{"compound": "reduced-density amorphous InGaZnO₄ (ρ = 5.53 g cm⁻³)", "system": "Zn atom (bonded to 4 O; 3.15 Å from the defect) at an O vacancy holding one H (charge +1; as H on metal; the missing O was bonded to 1 Ga and 2 Zn; nearest metals Ga at 1.7 Å, Zn at 2.0 Å, Ga at 3.0 Å, Zn at 3.1 Å and Ga at 3.7 Å)", "method": "r2SCAN", "remark": "not checked against measurements; a learned potential made the glass; without the cell's charged background, about 0.2 eV higher per unit of positive charge; with the core hole its sign may differ", "initial-state Zn 1s binding-energy shift (relative to its element's mean in the defect-free film) [eV]": 0.26, "initial-state Zn 1s binding-energy shift (relative to the same atom without the defect) [eV]": 0.53}